Calculated properties

| compound | symmetry | case | functional | result |
|---|---|---|---|---|
| YScSb2 | R-3m | Hf-on-Y substitution, 1 of 7 replaced | r2SCAN+SOC | density of states within about 0.4 eV of the Fermi level 0.184 states/eV per atom |
| Ca2AgTeO6 | P1 | neutral O vacancy (site 2 of 6), 30-atom host supercell | DFT-r2SCAN | density of states within about 0.4 eV of the Fermi level 0.145 states/eV per atom |
| Zr5NbB5 | C2/m | - | DFT-r2SCAN | density of states within about 0.4 eV of the Fermi level 0.468 states/eV per atom |
| Ir4CuGa3 | I4/mmm | neutral Ga-on-Cu antisite defect, 32-atom host supercell | DFT-PBEsol | density of states within about 0.4 eV of the Fermi level 0.285 states/eV per atom |
| Pt5PdTe12 | C2/m | neutral Te vacancy (site 3 of 4), 36-atom cell | HSE06+D3(BJ) | density of states within about 0.4 eV of the Fermi level 0.293 states/eV per atom |
| Nb2CrMn3Ru6 | C2/m | - | DFT-r2SCAN | density of states within about 0.4 eV of the Fermi level 0.646 states/eV per atom; spin polarisation near the Fermi level 66.99 %; largest spin moment on one atom 3.580 μB |
| Co2Al5 | P6_3/mmc | Mo-on-Al substitution (next to 6 Al and 6 Co), 1 of 20 replaced | TM | density of states within about 0.4 eV of the Fermi level 0.377 states/eV per atom |
| La4GeP2Se | P2/m | neutral La interstitial, 32-atom cell | r2SCAN+SOC | density of states within about 0.4 eV of the Fermi level 0.296 states/eV per atom |